First-principles data

When Al on Si's site next to interstitial Cu in alpha-quartz SiO2 [P3221] (in its lowest form at each charge) is calculated with HSE06 (remark: not checked against measurements), the ΔV_rel (q = +1, E_F = E_V) is 13.4 Å^3 and the ΔV_rel (q = +1, E_F = E_C) is 30.3 Å^3.
We ran LC-ωPBE-D3(BJ)/SMD//B3LYP-D4 on the aqueous cleavage of the Si-N bond of Si(NH2)2(OH)-NH2 (a cluster model of silicon nitride) by two HF (3 further explicit waters, etchant at 1 mol/L, its parts already together, associative path) (remark: this method missed its lab check; ωB97M-V's Si-N barriers are far below those from measured etch rates) and found that its Gibbs energy of activation at 25 °C taken as the largest increase from the reactants or any preceding minimum is 51.9 kJ/mol and its base-10 logarithm of the per-bond Eyring rate in s⁻¹ at 25 °C and a pre-associated etchant concentration of 1 mol L⁻¹ is 3.7.
We ran r2SCAN on helium interstitial at the 30° Shockley partial in Si [Fd-3m] (Burgers vector 1/6⟨112⟩, line along ⟨110⟩, glide plane (111), core structure: glide set, with its core atoms paired along the line, one defect per 15.4 Å of line) and found that its distance between He and its closest neighboring atom at the core, charge 0 is 2.61 Å, its net atomic charge of He at the dislocation core from Löwdin population analysis, charge state 0 is 0.03 e, its distance r from the core center, most stable site, charge state 0 is 0.4 Å and its excess Voronoi volume of its most stable site in the clean dislocation core, for charge state 0 is 4.7 %.
We ran rev-vdW-DF2 on the band of the symmetric Mo-Si stretch of SiH bonded to three Mo (one mode per cell) at the reacting site before the step Cl* + SiH3* → SiH3Cl (earlier: SiH3Cl dissociates at its bond to Cl) on bare molybdenum (110) substrate (1.1 nm² cell) and found that its d_avg of the bonds involved in the stretching mode is 2.549 Å.